First-principles data

Formula & Case & Method & Remark & Result \\
\hline
bare Ge(111), with adatoms and rest atoms (2×2) & etch step COF2(g) → COF (on 1 Ge) + F (on 1 Ge) (COF2 breaking its C-F bond), simulation box with 1.66 nm² in-plane area & transition-state theory on rev-vdW-DF2//r2SCAN+rVV10 & not checked against measurements; other bonds change too & log base 10 of the number of barrier crossings per second per open site from the gas at 25 °C and 1 Torr 1.7; log base 10 of the number of barrier crossings per second per open site from the gas at 250 °C and 1 Torr 1.5; log base 10 of the number of barrier crossings per second per open site from the gas at 600 °C and 1 Torr 1.7 \\
α-cristobalite SiO2(101) with 4.9 F per nm² & ligand transfer F* + AlH(CH3)2 → H* + AlF(CH3)2, which hands H to a top Si atom (originally bonded to 3 O and 1 F), 1.63 nm² cell & transition-state theory on ωB97M-V//r2SCAN+rVV10 with a CCSD(T) cluster correction & r2SCAN+rVV10 missed its lab check on barriers; a higher saddle may lie on the way & log10 of the rate in s⁻¹ at which a free site reacts over the barrier with the gas at 1 Torr, 150 °C 2.8; log10 of the rate in s⁻¹ at which a free site reacts over the barrier with the gas at 1 Torr, 250 °C 2.5; log10 of the rate in s⁻¹ at which a free site reacts over the barrier with the gas at 1 Torr, 350 °C 2.3; log10 k$_{ads}$→TS (s⁻¹) at 150 °C, adsorbed state as reactant 9.0; log10 k$_{ads}$→TS (s⁻¹) at 250 °C, adsorbed state as reactant 9.6; log10 k$_{ads}$→TS (s⁻¹) at 350 °C, adsorbed state as reactant 10.0 \\